{"compound": "monoclinic HfO2", "space_group": "P21/c", "system": "vacancy of O, on the O site with 3 Hf neighbours at a mean 2.08 Å, net spin 0 μB at charge +2 and 1 μB at charge +1", "method": "DD-r2SCAN", "remark": "the host also self-traps holes; such values missed their lab check", "emission FWHM at 0 K for hole capture in charge state +1 [eV]": 0.52}
{"compound": "cross-layer C_SV_S complex in suspended monolayer 2H-WS2", "method": "rev-vdW-DF2", "remark": "not checked against measurements", "formation energy when neutral (from graphite and α-S) [eV]": 5.52}
{"compound": "isolated neutral Ti–Os atom pair", "system": "μ < 0 if Os is δ−, lowest-energy electronic solution found", "method": "scalar-relativistic r2SCAN", "μ at 0.7 Å separation [D]": -2.95, "μ at 0.8 Å separation [D]": -2.74, "μ at 0.9 Å separation [D]": -3.02, "μ at 1 Å separation [D]": -3.53, "μ at 1.1 Å separation [D]": -3.93, "μ at 1.2 Å separation [D]": -4.05}
{"compound": "the gas-phase dissociative ionization e⁻ + nPrCOOH → CH2C(O)OH⁺ (rearranged) + C2H5 + 2 e⁻", "system": "parent molecule: butyric acid", "method": "PBE0-D3(BJ)//ωB97X-D3(BJ)", "0 K thermochemical threshold energy [eV]": 11.84}